tetragonal intermetallic TiTa₃Co₈ (P4̄m2, No. 115) / r2SCAN / magnetization M 0.91 Bohr magnetons per atom